Simulation summary

Sn$_{3}$Cd$_{3}$Se$_{2}$Te$_{4}$ in Cm
functional: r2SCAN+rVV10
mean distance from the Cd site to its 6 nearest neighbours: 2.994 Å

CdPb$_{2}$SnTe$_{3}$S in Pm
functional: DFT-r2SCAN
mean distance from the Cd site to its 6 nearest neighbours: 3.094 Å

CaCdCu$_{4}$O$_{6}$ in P2$_{1}$/m
functional: DFT-r2SCAN
mean distance from the Cd site to its 6 nearest neighbours: 2.359 Å